DFT results

[DFT (PBE)] SnSi₂ [I4/mmm]: density of states N(E) averaged over approximately EF ± 0.2 eV = 0.456 states/eV per atom, Fermi velocity averaged over the Fermi surface = 12.47 10⁵ m/s